{"compound": "hydrogen at an interstitial site near the junction of monoclinic-phase ZrO₂(001) and amorphous SiO₂", "system": "6.8 Å into a-SiO₂ from interface 2, 1 O neighbours at q = +1, 1 Si neighbours at q = -1, EF = E_VBM(m-ZrO₂), vs. H₂ molecules", "method": "DFT (r2SCAN)", "remark": "one site in one model; its depth differs with its charge; not checked against measurements", "E_form(q = +1) [eV]": -1.80}
{"compound": "extra O atom at an interstitial site near the amorphous Al₂O₃/amorphous SiO₂ interface", "system": "0.5 Å into the amorphous Al2O3 from interface 2, bonded to 1 O + 1 Si at charge +1, bonded to 1 Al + 1 Si at charge -2, Fermi level at the VBM of amorphous Al2O3, against O2 molecules", "method": "HISS", "remark": "one site in one model; not converged with the cell's size; not checked against measurements", "E_form(q = +1) [eV]": -0.43}
{"compound": "hfac adsorbed on Al/Cu-terminated η2-CuAl(001) (axes b < c < a)", "system": "hfac: hexafluoroacetylacetonate", "method": "RPBE//rev-vdW-DF2", "remark": "the same calculation in rev-vdW-DF2 missed its lab check; some starts fell apart, so it may be short-lived", "ΔEf [H₂O(g)/CH₄(g)/HF(g)/H₂(g) reference] [eV]": 9.66}
{"compound": "COOH on Me-amd-precovered Ir(111) (2.5 Me-amd/nm²)", "system": "1.61 nm² cell, Me-amd: N,N'-dimethylacetamidinate", "method": "r²SCAN+rVV10//rev-vdW-DF2", "remark": "the same calculation in rev-vdW-DF2 missed its lab check on clean surfaces", "formation energy relative to H₂O(g), CH₄(g) and H₂(g) [eV]": 1.19}
{"compound": "CH₃N on the Sc/Si-terminated ScSi(010) surface (c < a < b setting)", "method": "optB88-vdW//rev-vdW-DF2", "remark": "the same calculation in rev-vdW-DF2 missed its lab check", "formation energy relative to CH₄(g), NH₃(g) and H₂(g) [eV]": 0.37}
{"compound": "extra O atom at an interstitial site near the amorphous HfO₂/amorphous In₂O₃ interface", "system": "2.5 Å into amorphous HfO₂ from interface 1, bonded to 2 Hf + 1 O at charge +2 and to 3 Hf at charge -2, EF at the VBM of amorphous In₂O₃, relative to O₂ molecules", "method": "DFT (r2SCAN)", "remark": "one site in one model; the defect moves or rebonds away from this site; not checked against measurements", "E_form(q = -1) [eV]": 1.51}
{"compound": "SiH₂Cl on Si-terminated CoSi₂(111) with 5.4 Co atoms per nm² preadsorbed", "system": "simulation cell of 1.12 nm² in the surface plane", "method": "r²SCAN+rVV10//rev-vdW-DF2", "remark": "the same calculation in rev-vdW-DF2 missed its lab check on clean surfaces; may include the slab's own magnetism", "formation energy relative to SiH₄(g), HCl(g) and H₂(g) [eV]": -3.34, "ΔE_ads relative to the clean surface (positive = weaker adsorption) [eV]": -1.45}
{"compound": "a Si vacancy near the interface of HfO2/SiO2 on Si0.75Ge0.25(001) strained to Si", "system": "7.3 Å into the Si0.75Ge0.25 from interface 4, the lower (001) face of Si0.75Ge0.25 against SiO2, at a site bonded to 1 Ge + 3 Si, Fermi level at the VBM of Si0.75Ge0.25, against Si", "method": "hybrid DFT (HSE06)", "remark": "one site in one model; includes a wider rearrangement of the stack; the carrier is trapped on other atoms nearby; not checked against measurements", "E_form(q = +1) [eV]": 3.63}
{"compound": "Ge on Si's site near the interface of SiO2 on Si0.75Ge0.25(110) strained to Si", "system": "1.1 Å into the amorphous SiO2 from interface 1, at a site bonded to 4 O, Fermi level at the VBM of Si0.75Ge0.25, against Ge and Si", "method": "DFT (r2SCAN)", "remark": "one site in one model; not checked against measurements", "E_form(q = 0) [eV]": 3.77}
{"compound": "CH₂(ads) on N(CH₃)₂-precovered Mo(110) with a N(CH₃)₂ areal density of 4.5 × 10^14 cm⁻²", "system": "simulation cell of 1.12 nm² in the surface plane", "method": "r²SCAN+rVV10//rev-vdW-DF2", "remark": "the same calculation in rev-vdW-DF2 missed its lab check on clean surfaces; the layer rearranges into a higher form than its reference, and a lower one may exist", "formation energy ΔEf with respect to gaseous CH₄ and H₂ [eV]": 0.51, "ΔE_ads relative to the clean surface (positive = weaker adsorption) [eV]": 0.32}
{"compound": "CH₃CHC adsorbed on the Al-terminated Ni₂Al₃(101̄1) surface", "method": "optB88-vdW//rev-vdW-DF2", "remark": "the same calculation in rev-vdW-DF2 missed its lab check", "formation energy ΔEf with respect to gaseous CH₄ and H₂ [eV]": 2.11}
{"compound": "extra H atom at an interstitial site near the amorphous HfO₂/amorphous SiO₂ interface", "system": "3.4 Å from interface 1 in a-SiO₂, bonded to 1 O for q = +1 and to 1 Si for q = -1, EF at the VBM of a-HfO₂, relative to H₂ molecules", "method": "hybrid DFT (HSE06)", "remark": "one site in one model; not checked against measurements", "E_form(q = +1) [eV]": -2.52, "E_form(q = 0) [eV]": 2.78, "E_form(q = -1) [eV]": 4.83}
{"compound": "interstitial H near the interface of amorphous SiO2 on β-Ga2O3(010)", "system": "2.1 Å into the β-Ga2O3 from interface 2, bonded to 1 O at charge +1, bonded to 1 O at charge -1, Fermi level at the VBM of β-Ga2O3, against H2 molecules", "method": "hybrid DFT (HSE06)", "remark": "one site in one model; not checked against measurements", "E_form(q = +1) [eV]": -4.22}
{"compound": "O_i near the SiO₂/GaN(11̄00) interface", "system": "0.7 Å into the amorphous SiO2 from interface 1, bonded to 2 Ga + 1 Si at charge +2, bonded to 1 Ga + 1 Si at charge -2, Fermi level at the VBM of GaN, against O2 molecules", "method": "DFT (r2SCAN)", "remark": "one site in one model; not checked against measurements", "E_form(q = 0) [eV]": 0.11, "E_form(q = -1) [eV]": 2.33, "E_form(q = -2) [eV]": 4.86}
{"compound": "Ru(CH₃CH(CH₂)CH₃)F₄* on Al–Ru-terminated RuAl(110)", "method": "r²SCAN+rVV10//rev-vdW-DF2", "remark": "the same calculation in rev-vdW-DF2 missed its lab check; some starts fell apart, so it may be short-lived; the slab's lower magnetic state isn't used", "ΔE_form (ref. Ru(s), CH₄(g), HF(g), H₂(g)) [eV]": 0.95}
{"compound": "PF₂ adsorbed on the Al-terminated NiAl(100) surface", "method": "r²SCAN+rVV10//rev-vdW-DF2", "remark": "the same calculation in rev-vdW-DF2 missed its lab check; an adsorbate has partly split", "formation energy relative to HF(g), PH₃(g) and H₂(g) [eV]": -3.45}
{"compound": "C substituting for Si close to the interface between SiO₂ and 4H-SiC(112̄0)", "system": "2.1 Å into the amorphous SiO2 from interface 2, at a site bonded to 4 O, Fermi level at the VBM of 4H-SiC, against graphite and Si", "method": "HISS", "remark": "one site in one model; not checked against measurements", "E_form(q = +1) [eV]": 6.34, "E_form(q = 0) [eV]": 7.58}
{"compound": "SiH₂I* on Si-terminated C54-TiSi₂(111) precovered by I* at 5.9 nm⁻²", "system": "simulation cell of 1.36 nm² in the surface plane", "method": "r²SCAN+rVV10//rev-vdW-DF2", "remark": "the same calculation in rev-vdW-DF2 missed its lab check on clean surfaces; the layer has a lower arrangement that the search missed", "formation energy relative to SiH₄(g), HI(g) and H₂(g) [eV]": -0.80, "ΔE_ads relative to the clean surface (positive = weaker adsorption) [eV]": 0.67}
{"compound": "interstitial O near the interface of amorphous Al2O3 on amorphous In3GaZn2O8", "system": "1.4 Å into the amorphous Al2O3 from interface 2, bonded to 1 Al + 2 O at charge +2, bonded to 3 Al + 1 In at charge -2, Fermi level at the VBM of amorphous In3GaZn2O8, against O2 molecules", "method": "hybrid DFT (HSE06)", "remark": "one site in one model; includes a wider rearrangement of the stack; not checked against measurements", "E_form(q = -2) [eV]": 4.00}
{"compound": "interstitial H near the interface of amorphous La2O3 on amorphous SiO2", "system": "1.8 Å into the amorphous La2O3 from interface 2, bonded to 1 O at charge +1, bonded to 3 La at charge -1, Fermi level at the VBM of amorphous La2O3, against H2 molecules", "method": "hybrid DFT (HSE06)", "remark": "one site in one model; the H stays a proton, with its electrons on the stack's own atoms; not converged with the cell's size; not checked against measurements", "E_form(q = 0) [eV]": 1.13}
{"compound": "NiCp adsorbed on Ni/Si-terminated NiSi(111) precovered with 10.4 O per nm²", "system": "1.16 nm² cell", "method": "r²SCAN+rVV10//rev-vdW-DF2", "remark": "the same calculation in rev-vdW-DF2 missed its lab check on clean surfaces; the layer has a lower arrangement that the search missed; the search may have missed a lower arrangement of the layer; may include a further rebuilding of the surface", "formation energy referenced to solid Ni and gas-phase CH₄ and H₂ [eV]": 5.43, "ΔE_ads relative to the clean surface (positive = weaker adsorption) [eV]": 0.82}
{"compound": "CHCCH(O)CHCCH/Rh(100)", "method": "RPBE//rev-vdW-DF2", "remark": "the same calculation in rev-vdW-DF2 missed its lab check", "formation energy relative to CH₄(g), H₂O(g) and H₂(g) [eV]": 8.45}
{"compound": "adsorbed CH₃O on Ru(0001) with preadsorbed O at 5.9 atoms/nm²", "system": "simulation cell of 1.02 nm² in the surface plane", "method": "RPBE//rev-vdW-DF2", "remark": "the same calculation in rev-vdW-DF2 missed its lab check on clean surfaces", "formation energy relative to CH₄(g), H₂O(g) and H₂(g) [eV]": 1.54, "ΔE_ads relative to the clean surface (positive = weaker adsorption) [eV]": 0.36}
{"compound": "missing O atom near the interface of a HfSiO₄ film on Si(001)", "system": "1.2 Å into the amorphous HfSiO4 from interface 2, the lower (001) face of Si against HfSiO4, at a site bonded to 1 Hf + 1 Si, Fermi level at the VBM of Si, against O2 molecules", "method": "HISS", "remark": "one site in one model; not checked against measurements", "E_form(q = +1) [eV]": 6.24, "E_form(q = 0) [eV]": 6.14}